First-principles data

Calculations on CaMgAgGa (space group F-43m, cubic) with vdW-DF3-opt2 (remark: doubtful: it includes the strain energy of another functional's geometry) yield a formation energy of -0.33 eV/atom. With GGA-PBEsol, we obtain for Y(Al)^0 in Y3PtAl3Si2 (space group P-62m, hexagonal) (supercell size: 27 atoms) a density of states within about 0.4 eV of the Fermi level of 0.430 states/eV per atom. Calculations on Nb(Mo) in Ti2WMoTe8 (space group Pmm2, orthorhombic) (substitution level 1/4) with r2SCAN+rVV10 yield a density of states within about 0.4 eV of the Fermi level of 0.639 states/eV per atom. Calculations on H(i)^0 in RhPd8 (space group I4/mmm, tetragonal) (27-atom host supercell, Rh-rich regime) with SCAN+rVV10 (remark: doubtful: it includes the strain energy of another functional's geometry) yield a formation energy of -0.11 eV. Calculations on Zn(i)^0 in Mg2Zn3S3Te2 (space group R3m, rhombohedral) (supercell size: 30 atoms) with DD-r2SCANH yield a calculated widest gap near the Fermi level of 1.694 eV and a calculated gap between filled and empty levels of 1.694 eV. Calculations on NbVIr2 (space group P4/mmm, tetragonal) with SCAN yield a density of states within about 0.4 eV of the Fermi level of 0.944 states/eV per atom. Calculations on a NaBeP(11-20) slab (space group P-6m2, hexagonal) (d_slab = 9.1 Å) with r²SCAN yield an electron affinity of 3.20 eV. Calculations on Y(Ca) (next to 4 Ca and 12 Pt) in Ca3LaPt8 (space group Cm, monoclinic) (substitution level 1/9) with GGA-PBEsol yield a substitution energy of -0.64 eV.